crystal  space group  case  functional  remark  result
amorphous multicomponent oxide with In, Ga and Zn cations in a mole ratio of 3:2:1  -  11 O atoms (those within 4 Å of the defect) at an O vacancy (charge 0; the missing O was bonded to 1 In, 1 Ga and 2 Zn; nearest metals In at 1.7 Å, Zn at 1.9 Å, Zn at 2.2 Å, Ga at 2.6 Å and In at 3.6 Å)  r2SCAN  not checked against measurements; a learned potential made the glass; includes a lasting rearrangement of the glass  average initial-state O 1s BE shift vs. the same atoms in the defect-free cell 0.00 eV
hydroxylated (0001) surface of α-Al₂O₃ with a bridging OH coverage of 15.3 per nm²  -  ordered monolayer of the aminosilane C15H33NSi (O-H* + R-SiMe2(NMe2) → O-SiMe2R* + HNMe2, R = undec-10-enyl), 3.41 molecules per nm², 2 per cell  optB88-vdW on rev-vdW-DF2 geometries  not checked against measurements  average reaction energy per adsorbate (uncoated surface and gas as reference, negative = favourable) -0.51 eV
β-Ga2O3  C2/m  Mg on Ga's site next to Zn on Ga's site, charge -1, spin 1/2, on the Ga site with 4 O at a mean 1.84 Å and the Ga site with 6 O at a mean 2.00 Å, about C1 symmetry, nucleus: Zn with 4 O at 1.89 to 1.99 Å, part of the defect, 1.99 Å from the atom with the most spin  HSE06  the isotropic part lacks core polarization  zinc-67 hyperfine interaction along the principal axis of weakest coupling -11.1 MHz; intermediate-magnitude principal value of the ⁶⁷Zn hyperfine tensor -11.6 MHz; largest-magnitude principal value of the ⁶⁷Zn hyperfine tensor -16.0 MHz
wurtzite ZnO  P63mc  Rh on Zn's site, charge +1, spin 1, about C3v symmetry, nucleus: Zn with 4 O at 1.94 to 2.01 Å, 2.99 Å from the atom with the most spin, mean of 3 alike  HSE06  -  zinc-67 nuclear quadrupole coupling constant (NQCC) 20.7 MHz; electric field gradient asymmetry parameter 0.03; Voronoi atomic spin population ρ -0.001 electrons; l = 0 projected spin population in the atom's PAW sphere -0.001 electrons; atomic p spin population ρp (PAW sphere) -0.001 electrons; d contribution to the site's PAW-sphere spin magnetisation 0.001 electrons
amorphous multicomponent oxide with In, Ga and Zn cations in a mole ratio of 2:3:1  -  Zn atom (neighbours O at 2.01, 2.10, 2.11, 2.14 and 2.19 Å; nearest metal Zn at 3.01 Å), defect-free, quenched sample 3  HSE06 ΔSCF on r2SCAN geometries  not checked against measurements; a learned potential made the glass  Zn 2p core-level binding energy shift relative to the Zn average in the defect-free film 0.14 eV
cobalt precursor CCTBA adsorbed on a clean tungsten (110) surface  -  coverage 0.67 per nm², intact  rev-vdW-DF2  the same calculation in r2SCAN+rVV10 missed its lab check; partly dissociated, with a bond stretched by over 18%  adsorption energy, negative when adsorption is favourable -8.73 eV
a shorted capacitor of wurtzite Al0.67Sc0.33N (0001) between Ir-ended IrAl(001) electrodes  -  8 cation planes thick, ordered alloy with zigzag chains of the rarer cation, CsCl-type IrAl strained to fit the film, abrupt single-domain model, polarized from bottom to top, with one N moved from the film's outermost layer into the electrode at the top interface, one per 83 Å², neutral cell  RPBE on r2SCAN+rVV10 geometries  not checked against measurements; the electrode is strained by up to 5.7%  total-energy change for uptake of that nitrogen atom by the electrode 2.76 eV
alpha-cristobalite SiO₂ (101) surface carrying 4.9 × 10¹⁴ single silanols/cm²  -  band of the rock of CH3 bonded to Si (mixed with the antisymmetric Si-C stretch of CH3 bonded to Si; the 2nd highest in wavenumber of 3 such; 2 modes per cell) at the reacting site before the step O-SiMe3* + MgCp2 → O-Mg(C5H5)* + Si(C5H5)Me3 (earlier: SiMe3(NMe2) binds at O-H and loses NMe2 as HNMe2), 1.6 nm² cell  r2SCAN+rVV10  such values missed their lab check in r2SCAN+rVV10  min. harmonic freq. in the band 758 1/cm; harmonic frequency ω of the band's highest-frequency mode 767 1/cm
β-Si3N4(10-10) with 4.5 NH2 and 4.5 NH per nm²  -  etch step (*N)2SiF2 + HF(g) + HF(g) → (*N)SiF3 + *NH + HF(g) (HF breaking the Si-N back bond, with a second HF as the proton's relay; once the site has reacted with 1 HF), 1.32 nm² cell  rev-vdW-DF2//r2SCAN+rVV10  r2SCAN+rVV10 missed its lab check on barriers; a higher saddle may lie on the way  barrier height relative to the separated reactants 0.18 eV; backward activation energy Ea,b (adsorbed products as reference) 1.61 eV
wurtzite GaN  P6₃mc  Mg_Ga–As_N pair, charge 0, spin 1/2, about C3v symmetry, nucleus: Ga with 4 N at 1.94 to 1.95 Å, 4.64 Å from the atom with the most spin, mean of 6 alike  PBEsol on HSE06 geometries  -  ⁶⁹Ga quadrupolar coupling constant CQ 2.45 MHz; Voronoi atomic spin population ρ 0.002 electrons
vacancy-compensated Sr-doped Hf₀.₅Zr₀.₅O₂ (monoclinic, P21/c) with 3.12% Sr on cation sites and 1.56% vacancies on O sites  -  clamped to the polar phase's (111) plane at 0% biaxial strain, in its own lowest orientation, one quasi-random Zr16Hf15SrO63 cell  r2SCAN+rVV10  the monoclinic phase is strongly distorted  mean atomic charge of Hf from Bader analysis 2.73 e
aqueous conversion of [Sr(C4H4O6)(OH)(H2O)5]⁻ (distorted pentagonal bipyramidal, singlet, ligand bound by 1 carboxyl O, protonated at alcohol O ×2) to [Sr(C4H4O6)(OH)(H2O)4]⁻ (capped octahedral, singlet, ligand bound by 2 carboxyl O, protonated at alcohol O ×2)  -  balanced by liquid water; ligand, in any protonation state: L-tartrate  ωB97M-V/SMD//B3LYP-D4 with no outer waters  not checked against measurements  standard Gibbs free energy change at 25 °C 3.7 kJ/mol